## dangling bond of Ge3≡Ge• type near the Ge(001)/GeO₂ interface, 1.5 Å into the Ge from interface 2, total charge 0, reaction: Ge• + H2O → Ge-OH + H
hybrid DFT (HSE06) results
remark: one path at one site in one model; more than one step, with one saddle converged; not checked against measurements
energy of the transition state relative to the neutral dangling bond alone and H2O in the gas: 1.74 eV

## ordered In₀.₂₅Al₀.₇₅P (P4̄3m), iron atom occupying an aluminum lattice site, alloy with ordered site occupancies
r²SCAN with HSE06 band edges results
remark: this method missed its lab check
lowest stable charge: -1 e

## silicon vacancy with 3 added hydrogen atoms near the interface of Si₄O₅N₂ on silicon(001), 1.0 Å from interface 1 on the Si side
DFT (r2SCAN) results
remark: one site in one model; its rebonding leaves an atom further out short of a bond; not checked against measurements
binding energy (positive if bound) relative to 3 free H atoms (charge +2 before and after): 7.85 eV

## polar orthorhombic HfO₂ (Pca2₁), nitrogen atom occupying an oxygen lattice site adjacent to a silicon atom occupying a hafnium lattice site, charge 0, spin 1/2, on the O site with 3 Hf at a mean 2.10 Å, about C1 symmetry, nucleus: O with 1 Si at 1.97 Å and 3 Hf at 2.14 to 2.30 Å, 2.64 Å from the atom with the most spin
hybrid DFT (HSE06) results
remark: this charge is never the stable one; the electron may be partly the host's own
isotropic ¹⁷O hyperfine coupling a: -8.62 MHz
axial ¹⁷O hyperfine coupling b (A∥ = a + 2b): -4.15 MHz
quadrupole coupling eQVzz/h of ¹⁷O: -1.80 MHz
field-gradient asymmetry η: 0.61
net spin on the atom (in its Voronoi cell): 0.023 electrons
net s spin on the atom (in its PAW sphere): 0.001 electrons

## Zn2SnO4 (P4122) with Hf on 12.5% of the Sn sites (1.5×10²¹ cm⁻³), periodic array of neutral dopants, at the undoped r2SCAN lattice, no spin-orbit coupling
DFT (r2SCAN) results
remark: not checked against measurements
theoretical band gap of the undoped host: 2.006 eV
theoretical gap between the doped cell's filled and empty bands (at the sampled k-points): 2.153 eV

## gas-phase ligand exchange Ru(Me-amd)2(CO)2 + SiH(CH3)3 → RuH(Me-amd)(CO)2 + Si(CH3)3(N(C(CH3)(NCH3))(CH3)), Me-amd: N,N'-dimethylacetamidinate
transition-state theory with Eckart tunneling on ωB97M-V//ωB97X-D3(BJ) results
remark: not checked against measurements; part of the path wasn't followed, so the barrier may be higher
log10 of the reaction probability per collision (100 °C, high-pressure limit): -19.9
log10 of the reaction probability per collision (200 °C, high-pressure limit): -17.3
log10 of the reaction probability per collision (300 °C, high-pressure limit): -15.7
log10 of the reaction probability per collision (400 °C, high-pressure limit): -14.4

## the gas-phase dissociative ionization e⁻ + Si(NH2)(NMe2) → Si(NH2) + NMe2⁺ (rearranged) + 2 e⁻
PBE0-D3(BJ)//ωB97X-D3(BJ) results
remark: not checked against measurements
thermochemical threshold energy at 0 K: 9.47 eV

## amorphous multicomponent oxide with In, Ga and Zn cations in a mole ratio of 2:3:1, Ga atom (neighbours O at 1.87, 1.87 and 1.88 Å; H at 1.58 Å; nearest metal Ga at 3.04 Å; 1.58 Å from the defect) at an O vacancy holding one H (charge +1; as H on metal; the missing O was bonded to 2 Ga and 1 Zn; nearest metals Ga at 1.7 Å, Zn at 2.2 Å, Ga at 2.2 Å, Zn at 2.8 Å and Ga at 3.2 Å)
DFT (r2SCAN) results
remark: not checked against measurements; a learned potential made the glass; includes a lasting rearrangement of the glass; without the cell's charged background, about 0.2 eV higher per unit of positive charge; with the core hole its sign may differ
initial-state Ga 1s binding-energy shift (relative to its element's mean in the defect-free film): 0.34 eV
initial-state Ga 1s binding-energy shift (relative to the same atom without the defect): 0.11 eV

## Ti substituting for Sc at the coincidence interface of Al3Sc(111) with Ta-terminated WC-type TaN(0001), one solute atom per 0.87 nm², matched at 1:4 surface cells, rotated by 0°, TaN strained by -1.6% and -1.6%
DFT (PBEsol) results
remark: the same calculation in r2SCAN missed its lab check; an idealized interface, with no sites tried inside the TaN; the conductor would break within itself first
Rice-Wang change in the work of separation per solute atom (negative if embrittling) (solute on the Al3Sc fracture surface): 0.12 eV

## a shorted capacitor of polar (Pca21) Hf0.5Zr0.5O2 (001) between Ti-ended TiN(111) electrodes, 8 cation planes thick, ordered alloy, rock-salt TiN strained to fit the film, abrupt single-domain model, polarization counted from cubic fluorite, with Al in place of the metal of the electrode's first plane at its top interface
RPBE on r²SCAN+rVV10 geometries results
remark: not checked against measurements; electrons in the film probably pin an interface's barrier
difference between the polarities in the two interfaces' mean electron barrier (polarized up minus down): 0.03 eV

## the aqueous cleavage of the Sn-O bond of Sn(OH)-OSnOH (a cluster model of SnO) by HCl, 3 further explicit waters, etchant at 1 mol/L, its parts already together, a path on which the metal first binds the new group
PBE0-D3(BJ)/SMD//B3LYP-D4 results
remark: this method missed its lab check; includes the metal's uptake of water; the metal may hold too few waters; forms with a further bridge, which can be much lower, were left out
Gibbs energy of the reactant complex relative to the separated reactants (25 °C): -117.2 kJ/mol
Gibbs energy of the first transition state relative to the separated reactants (Sn-Cl forms, Sn-O breaks and H transfer, 25 °C): -110.5 kJ/mol
Gibbs energy of the intermediate relative to the separated reactants (with the bond whole and a new group other than water on the metal, 25 °C): -124.1 kJ/mol
Gibbs energy of the product complex relative to the separated reactants (25 °C): -110.0 kJ/mol

## TiF₃-NHTi(OH)₃(aq), starting structure, before any attack on the bond at the dash
ωB97M-V/SMD//B3LYP-D4 results
Ti-N Wiberg bond order (bond to the leaving group): 1.19
intrinsic atomic orbital charge on the central Ti: 1.63 e
intrinsic atomic orbital charge on the leaving N: -0.93 e
HOMO energy: -10.385 eV
LUMO energy (may be a diffuse state): 0.105 eV

## the gas-phase oxidative addition Rh(Me-amd)(CO)2 + GeH4 → RhH(Me-amd)(GeH3)(CO)2, Me-amd: N,N'-dimethylacetamidinate
transition-state theory with Eckart tunneling on PBE0-D3(BJ)//ωB97X-D3(BJ) results
remark: the same calculation in ωB97M-V missed its lab check on rates; may be far slower at low pressure
log10 of the rate constant in cm³ molecule⁻¹ s⁻¹ (100 °C, high-pressure limit): -19.1
log10 of the rate constant in cm³ molecule⁻¹ s⁻¹ (200 °C, high-pressure limit): -18.0
log10 of the rate constant in cm³ molecule⁻¹ s⁻¹ (300 °C, high-pressure limit): -17.2
log10 of the rate constant in cm³ molecule⁻¹ s⁻¹ (400 °C, high-pressure limit): -16.6

## I/InP(110) with 10.9 I atoms nm⁻² adsorbed on the originally clean surface, surface unit cell of 1.47 nm²
r²SCAN+rVV10 results
remark: a rebuilt layer, which a real surface needn't reach; from a provisional projection
mean ICOHP of the intact back bonds to In before the modification (lifted surface P bonded to 1 I of the added atoms): -5.07 eV
mean ICOHP of the intact back bonds to In after the modification (lifted surface P bonded to 1 I of the added atoms): -4.40 eV

## PtO(CH₂CHCH₂)* dissociation to Pt(CH₂CHCH₂)* + O* at the (111) surface of platinum
RPBE//rev-vdW-DF2 results
remark: this method puts whole depositions too far uphill
reaction energy (each species adsorbed separately): -0.50 eV

## non-crystalline SiC hydrogenated to 42 at.% H (cell formula Si₄₀C₄₄H₆₀), reaction Si-C + H2S → Si-SH + H-C of one molecule with one Si-C bond, for cleavage of one typical Si–C bond of length 1.9 Å, Si center bound to 4 C, departing C bound to 2 H and 2 Si, angles at C of 106°, 108° and 109° to the bond
r²SCAN+rVV10 results
remark: the glass is a bond-switching model; other bonds change too; the highest of 2 saddles; rough, as the saddle's unstable mode wasn't resolved
zero-point correction to the transition-state energy (relative to the free gas and the empty glass): 0.13 eV

## 2H-MoSe₂, iodine atom occupying a selenium lattice site
r²SCAN+rVV10 with HSE06 band edges results
remark: not converged with the cell's size; this method missed its lab check on levels
zero phonon line (hole capture at charge 0): 1.06 eV
relaxation energy (hole capture at charge 0): 0.05 eV
emission width at 300 K (hole capture at charge 0): 0.12 eV

## α-Al2O3 (R-3c), C on Al's site next to La on Al's site, charge +2, C1 symmetry, local vibrational mode: the highest of 3
DFT (r2SCAN) results
remark: its lab check passed, but had no case like this
harmonic wavenumber: 1440 cm-1
harmonic wavenumber (¹³C in place of ¹²C at the defect's C): 1398 cm-1

## amorphous In-Ga oxide (In:Ga = 1:5), hydroxyl's O at interstitial H (charge +1)
r²SCAN with half a core hole results
remark: such values missed their lab check; a learned potential made the glass; some sites include a lasting rearrangement of the glass
onset of the O K-edge absorption (where the cross-section reaches 0.25 Mb, with 1 eV broadening, calibrated to ZnO's measured peak, mean over the 9 sites where it's bonded to 1 In and 1 Ga): 533.78 eV
onset of the O K-edge absorption (where the cross-section reaches 0.25 Mb, with 1 eV broadening, calibrated to ZnO's measured peak, mean over the 4 sites where it's bonded to 1 In and 2 Ga): 533.92 eV
centroid of the O K-edge absorption (over 528 to 548 eV, with 1 eV broadening, calibrated to ZnO's measured peak, mean over 32 sites): 540.45 eV
centroid of the O K-edge absorption (over 528 to 548 eV, with 1 eV broadening, calibrated to ZnO's measured peak, lowest of 32 sites): 539.80 eV
centroid of the O K-edge absorption (over 528 to 548 eV, with 1 eV broadening, calibrated to ZnO's measured peak, highest of 32 sites): 540.76 eV
scatter (1σ) of the centroid of the O K-edge absorption (over 32 sites): 0.21 eV

## the aqueous cleavage of the Si-Br bond of Si(SiH3)3-Br (a cluster model of silicon after a halogen's etch) by HF, 4 further explicit waters, etchant at 1 mol/L, associative path
LC-ωPBE-D3(BJ)/SMD//B3LYP-D4 results
remark: this method missed its lab check; no saddle was found, so a constrained structure stands in for it; in ωB97M-V/SMD it lies below a neighboring minimum, so is no barrier from that side
Gibbs energy of the first transition state relative to the separated reactants (Si-F forms and H transfer, 25 °C): 32.4 kJ/mol

## thermal ALD of TaN on N-terminated ε-TaN(10-11) from TaI5, then (CH3)3CNH2, doses: 10 Pa for 2 s then 100 Pa for 10 s, with 5 s purges
a mean-field microkinetic model on RPBE//rev-vdW-DF2 (worse than guessing on published processes) results
remark: this model missed its lab check; the model lacks some of a nitride's states, so a lack of growth may be false; no growth of TaN; that may be false, as this functional puts deposition too far uphill
net N growth per cycle (100 °C): 0.00 atoms/nm²
net Ta growth per cycle (100 °C): 0.00 atoms/nm²
net N growth per cycle (200 °C): 0.00 atoms/nm²
net Ta growth per cycle (200 °C): 0.00 atoms/nm²
net N growth per cycle (300 °C): 0.00 atoms/nm²
net Ta growth per cycle (300 °C): 0.00 atoms/nm²

## Mo(110) (clean), band of the up-and-down vibration of H bonded to three Mo (mixed with the in-plane vibration of H bonded to three Mo; one mode per cell) at the reacting site before the step Et* + H* → C2H6 (earlier: C2H6 dissociates at a bond to H), 1.1 nm² supercell
r²SCAN+rVV10 results
remark: such values missed their lab check in r2SCAN+rVV10
harmonic wavenumber: 1143 cm-1
harmonic wavenumber with D in place of H: 809 cm-1

## amorphous gallium-zinc oxide (2:1 Ga:Zn), O atom (neighbours Ga at 1.89 Å (which has 4 O), Ga at 1.89 Å (3 O), Zn at 1.97 Å (4 O); 3.04 Å from the defect) at an O vacancy (charge +1; the missing O was bonded to 2 Ga and 1 Zn; nearest metals Ga at 1.8 Å, Zn at 1.9 Å, Ga at 2.2 Å, Ga at 2.7 Å and Zn at 3.3 Å)
HSE06 on r²SCAN geometries results
remark: a learned potential made the glass; this form is never the stable one in HSE06
net s spin on the atom (in its PAW sphere): 0.005 electrons
net p spin on the atom (in its PAW sphere): 0.048 electrons

## NbN (P6̄m2), vacancy-assisted calcium migration, substitutional on the Nb site, paired with V_Nb
DFT (r2SCAN) results
remark: not checked against measurements; a structure wasn't relaxed in its final electronic state
solute-vacancy binding energy (positive if they attract): 0.77 eV

## bare h-La₂O₃(0001), band of the antisymmetric La-O stretch of O bonded to Hf and three La (one mode per cell) at the reacting site after the step HfCl4 → HfCl3* + Cl*, 1.2 nm² supercell
r²SCAN+rVV10 results
remark: such values missed their lab check in r2SCAN+rVV10; other bonds also changed, which the equation doesn't show; the product may have lower forms; less sure, as it couples to atoms that were held
harmonic wavenumber: 403 cm-1

## diamond-cubic Ge, substitutional arsenic dopant adjacent to a substitutional arsenic dopant, most favourable atomic arrangement for each defect charge
hybrid DFT (HSE06) results
remark: the pair may not be bound
relaxation volume (charge +1, Fermi level at the valence band top): 7.5 Å³
relaxation volume (charge +1, Fermi level at the conduction band bottom): 15.6 Å³
slope of the formation energy with tensile biaxial strain in the (001) plane (charge +1, Fermi level at the valence band top): -44 meV/%
slope of the formation energy with tensile strain under uniaxial stress along [110] (charge +1, Fermi level at the valence band top, minimum over orientations): -51 meV/%
slope of the formation energy with tensile strain under uniaxial stress along [110] (charge +1, Fermi level at the valence band top, maximum over orientations): 8 meV/%

## H₂SO₅-mediated oxidation of the SiGe model compound Ge(SiH₃)₃–H at the Ge–H bond in water, +3 explicit H2O, [preassociated etchant] = 1 M, one-step oxidation
PBE0-D3(BJ)/SMD//B3LYP-D4 results
remark: this method missed its lab check; the change with temperature is unreliable; B3LYP-D4 and ωB97M-V disagree, so the saddle may be misplaced; ωB97M-V's barriers for Ge and SiGe are far above those from measured etch rates
log10 of the Eyring rate per bond in s⁻¹ (80 °C, 1 mol/L of preassociated etchant): -2.2
log10 of the Eyring rate per bond in s⁻¹ (130 °C, 1 mol/L of preassociated etchant): -1.3

## Zn on Hf's site near the interface of amorphous HfO2 on amorphous InGaZn4O7, 1.1 Å into the amorphous HfO2 from interface 2, at a site bonded to 6 O
DFT (r2SCAN) results
remark: one site in one model; shallow levels aren't counted
stable charge with the Fermi level at the VBM of amorphous InGaZn4O7: 0.00 e
stable charge with the Fermi level at the CBM of amorphous InGaZn4O7: -2 e

## amorphous indium-gallium oxide (2:1 In:Ga), In atom (with a share of the trapped electrons; neighbours O at 2.17, 2.21, 2.26, 2.32 and 2.36 Å; nearest metal In at 2.87 Å; 2.81 Å from the defect) at interstitial H (charge -1; as a hydroxyl; nearest metals Ga at 2.4 Å, In at 2.5 Å, In at 2.7 Å, In at 2.7 Å and In at 2.8 Å)
HSE06 on r²SCAN geometries results
remark: such values missed their lab check, which had only other elements; a learned potential made the glass; metals trap two of the electrons, and in HSE06 such forms are almost never as stable as charge +1
quadrupole coupling C_Q of ¹¹⁵In: -203 MHz
field-gradient asymmetry η: 0.74

## ZrB₂ (P6/mmm), rhodium interstitial migration
PBEsol on r²SCAN geometries results
remark: not checked against measurements
migration barrier (within the (001) plane): 2.74 eV
migration barrier (in all three dimensions): 3.14 eV
energy of the true interstitial above the lowest form, where it takes a host atom's site: 2.29 eV
migration barrier as a true interstitial, never resting on a host atom's site: 0.45 eV

## the gas-phase ligand exchange Ta((CH3)3CN)(N(CH3)2)3 + SiH2Cl2 → Ta((CH3)3CN)(N(CH3)2)2Cl + SiH2ClN(CH3)2
ωB97X-D3(BJ) results
transition-state entropy at 298 K and 1 bar (relative to the separated reactants, singlet path, step 1 of 2): -193.7 J/(mol K)
zero-point contribution to the transition-state enthalpy (relative to the separated reactants, singlet path, step 1 of 2): 7.2 kJ/mol

## diffusion of the interstitial F along the (112)[1-10] symmetric tilt grain boundary in θ-CuAl2
DFT (r2SCAN) results
remark: not checked against measurements
segregation energy from the same defect in bulk CuAl2 (negative if bound): -0.37 eV